Calculated properties

We ran DFT (PBEsol) on a titanium atom occupying a tantalum lattice site in ordered KTa₀.₅Nb₀.₅O₃ (Pm, No. 6) (1 in 4) (remark: doubtful) and found that its total spin moment ms of the cell is 0.359 Bohr magnetons and its largest on-site spin moment is 0.036 Bohr magnetons.
We ran SCAN on an arsenic atom occupying a selenium lattice site in ordered PbS₀.₅Se₀.₅ (Pm, No. 6) (25% As) (remark: doubtful: the moment doesn't fit the electron count, so bands are partly filled on this k-mesh) and found that its total spin moment ms of the cell is 0.610 Bohr magnetons and its largest on-site spin moment is 0.121 Bohr magnetons.
When a neutral rubidium vacancy in cubic perovskite rubidium manganese fluoride (30-atom cell) is calculated with DFT (PBE) (remark: doubtful), the total spin moment ms of the cell is 0.004 Bohr magnetons and the largest on-site spin moment is 4.048 Bohr magnetons.
When a neutral phosphorus vacancy (next to 4 Al) in ordered Ga₀.₂Al₀.₈P (I4̄, No. 82) (30-atom cell) is calculated with MS2, the total spin moment ms of the cell is 1 Bohr magnetons and the largest on-site spin moment is 0.046 Bohr magnetons.
We ran DFT (PBE) on Li substituting for Mg in Mg4SiGe (P4/mmm) (1 in 16) (remark: doubtful: the moment doesn't fit the electron count, so bands are partly filled on this k-mesh) and found that its total spin moment ms of the cell is 0.750 Bohr magnetons and its largest on-site spin moment is 0.051 Bohr magnetons.
When a zirconium atom occupying a lutetium lattice site in Al2 Lu1 O6 Y1 (Imm2, No. 44) (1 in 4) is calculated with DFT (PBE), the total spin moment ms of the cell is 1 Bohr magnetons.
We ran DFT (PBEsol) on a neutral native gallium interstitial in ordered Ga₀.₄Al₀.₆As₀.₂Sb₀.₈ (Cm, No. 8) (30-atom cell) (remark: doubtful: the moment doesn't fit the electron count, so bands are partly filled on this k-mesh) and found that its total spin moment ms of the cell is 0.546 Bohr magnetons and its largest on-site spin moment is 0.020 Bohr magnetons.
We ran DFT (PBEsol) on a gallium atom occupying a germanium lattice site (site 1 of 2) in ordered Sn₀.₅GeSi₁.₅N₄ (Pm, No. 6) (1 in 4) (remark: doubtful: the moment doesn't fit the electron count, so bands are partly filled on this k-mesh) and found that its total spin moment ms of the cell is 0.711 Bohr magnetons and its largest on-site spin moment is 0.162 Bohr magnetons.
We ran r2SCAN+rVV10 on a neutral Te vacancy (site 1 of 3) in Mo2SeTe3 (P3m1) (24-atom cell) (remark: doubtful) and found that its total spin moment ms of the cell is 0.125 Bohr magnetons and its largest on-site spin moment is 0.057 Bohr magnetons.
When a neutral antimony vacancy in ordered AlP₀.₂₅As₀.₅Sb₀.₂₅ (Pmm2, No. 25) (32-atom cell) is calculated with DFT (PBE), the total spin moment ms of the cell is 1 Bohr magnetons.
When Si substituting for Ga in GaP (P3m1) (under +0.75% of biaxial strain in the (0001) plane, 1 in 18) is calculated with DFT (PBE) (remark: doubtful: the moment doesn't fit the electron count, so bands are partly filled on this k-mesh), the total spin moment ms of the cell is 0.710 Bohr magnetons and the largest on-site spin moment is 0.029 Bohr magnetons.
When a nitrogen atom occupying an oxygen lattice site in wurtzite zinc oxide (1 in 18) is calculated with PBE+D3(BJ), the total spin moment ms of the cell is 0.998 Bohr magnetons and the largest on-site spin moment is 0.426 Bohr magnetons.
We ran DFT-LDA on a neutral zinc vacancy in ordered Mg₀.₇₅Zn₀.₂₅O (R3̄m, No. 166) (32-atom cell) and found that its total spin moment ms of the cell is 1.942 Bohr magnetons and its largest on-site spin moment is 0.190 Bohr magnetons.
We ran DFT (PBE) on a neutral Al interstitial in wurtzite AlN (P63mc) (36-atom cell) (remark: doubtful: the moment doesn't fit the electron count, so bands are partly filled on this k-mesh) and found that its total spin moment ms of the cell is 0.715 Bohr magnetons and its largest on-site spin moment is 0.043 Bohr magnetons.
When C substituting for N (site 1 of 6) in In5AlN6 (P3m1) (1 in 18) is calculated with DFT (PBEsol) (remark: doubtful), the total spin moment ms of the cell is 0.143 Bohr magnetons and the largest on-site spin moment is 0.041 Bohr magnetons.
When a neutral F vacancy in Cs2LiGaF6 (P-3m1) (30-atom cell) is calculated with PBEsol+D3(BJ), the total spin moment ms of the cell is 1 Bohr magnetons and the largest on-site spin moment is 0.474 Bohr magnetons.